crystal & case & theory & remark & result \\
\hline
thermal ALD of Ir on Ir(111) from Ir(Me-amd)(CO)2, then H2 & doses: 10 Pa for 2 s then 100 Pa for 10 s, with 5 s purges, Me-amd: N,N'-dimethylacetamidinate & a mean-field microkinetic model on r2SCAN+rVV10//rev-vdW-DF2 (worse than guessing on published processes) & this model missed its lab check; the model has no sink for the precursor's carbon, so any that stays limits growth; the window has gaps & lowest deposition temperature within the ALD window, scanned from 50 to 400 °C 150 °C \\
gas-phase reaction Ru(C2H5)Cp(CO)2 + SiCl(OSiH3)3 → RuCpCl(CO)2 + Si(OSiH3)3(CH2CH3) & second reactant: a molecular model of a chloride; surface modeled: silica & r2SCAN-D4//ωB97X-D3(BJ) & not checked against measurements & singlet TS enthalpy at 298 K with respect to the isolated reactants (step 2 of 2) 130.2 kJ mol⁻¹ \\
bcc Mo(211) under a thin melt-quenched SiO2 layer deposited with about 4 extra O atoms per nm² & layer of 43 atoms per nm², mean of 2 samples, 146 Å² surface cell & r2SCAN & a learned potential made the layer & mean Mo-O bond length between added atoms and substrate 2.15 Å; mean Mo-Si bond length between added atoms and substrate 2.73 Å \\
F-terminated m-ZrO₂(1̄11) (18.0 F nm⁻²) & etch step *ZrF5 + *O + HF(g) + H2O(g) → *ZrF5-F + *O-H + H2O(g) (HF splitting its H-F bond over ZrF5 and O, with H2O as the proton's relay), 1.33 nm^2 surface supercell & ωB97M-V//r2SCAN+rVV10 & not checked against measurements; other bonds change too; the product isn't quite the equation's; the surface is metastable, as it has a lower form & ΔE_r from isolated reactants to desorbed products 0.06 eV \\